Calculated properties

crystal; space group; system; functional; remark; E_vac − EF [eV]
Sc3Ta2NbC6; C2/m; (010) surface, 14.3 Å film; HSEsol+SOC; -; 3.93
orthorhombic Ba1 Ge3 Sr1(100); Cmcm, no. 63; slab thickness = 9.7 Å; optB88-vdW; -; 1.87
TiVMoCo; F-43m; (110) surface, 4.2 Å film; DFT-HSE06; -; 4.21
tetragonal Ga1 Ge1 La1 Pd2(100); P4/nmm, no. 129; slab thickness = 6.5 Å; DFT-HSE06; -; 3.73
rhombohedral Fe4 Ni1(101̄1); R3̄m, no. 166; slab thickness = 6.3 Å; r²SCAN+rVV10; -; 4.36
Hf3RhAu2Al3; P-62m; (10-10) surface, 17.3 Å film; DFT-PBEsol; -; 3.77
orthorhombic B1 Co1 Ni1(010); Fdd2, no. 43; slab thickness = 6.9 Å; DFT-r2SCAN; -; 5.28
V2RhC; R3m; (11-20) surface, 4.3 Å film; BEEF-vdW; -; 4.40
monoclinic Ba1 Bi1 Ge1 Pt2(100); P2₁/m, no. 11; slab thickness = 19.1 Å; MS-PBEl; -; 3.46
orthorhombic Mo1 Si1 V2(110); Ama2, no. 40; slab thickness = 9.6 Å; DFT-PBEsol; -; 4.18
orthorhombic Cr1 V1(010); Cmmm, no. 65; slab thickness = 4.1 Å; DFT-r2SCAN; -; 4.86
hexagonal Al3 Rh1 Sn2 Y3(101̄0); P6̄2m, no. 189; slab thickness = 12.4 Å; DFT-r2SCAN; -; 3.36
double perovskite Ba₂YMoO₆(110); -; slab thickness = 8.8 Å; DFT-PBEsol; -; 2.97
tetragonal Al2 Ru3 Ta1(110); P4/mmm, no. 123; slab thickness = 4.3 Å; mBEEF; -; 4.76
cubic Al1 Au2 Zr1(110); Fm3̄m, no. 225; slab thickness = 4.6 Å; optPBE-vdW; -; 4.48
Al4 Co1 Rh5; -; (110)-oriented film, ~8 Å thick, outermost Al replaced by Ga; DFT-HSE06; -; 4.63
MgPd3P; -; (010) film, about 8 Å thick (on the ordered crystal's own axes), with Li for the outermost Mg; DFT-HSE06; -; 4.35
tetragonal Cr2 Mo1 W3(101); P4/mmm, no. 123; slab thickness = 11.6 Å; DFT-HSE06; -; 4.19
tetragonal Ga1 Sc2 Sn3(001); I4₁/amd, no. 141; slab thickness = 22.6 Å; r²SCAN+D3(BJ); -; 4.07
Hf1 S1 Se9 Sn4; -; As_Se (site 2 of 9) in a sheet, substitution level 1/18; AM05; doubtful; 5.75
monoclinic Ga1 In2 Sb3(001); C2/m, no. 12; slab thickness = 16.8 Å; HISS; -; 4.57
rhombohedral Fe1 Rh4 Si2(0001); R3̄m, no. 166; slab thickness = 19.9 Å; SOGGA; -; 4.41
hexagonal Au3 Cu2 Zn3(101̄0); P6̄2m, no. 189; slab thickness = 18.1 Å; DFT-PBEsol; doubtful: the k-mesh, or the interpolation on it, may be too coarse; 4.62
ThPtIn; P-62m; (10-10) surface, 19.5 Å film; N12; -; 2.84